Calculated properties

crystal, symmetry, theory, Debye temperature from elastic constants [K]
YAu3, Pmmn, hybrid DFT (HSE06), 184.1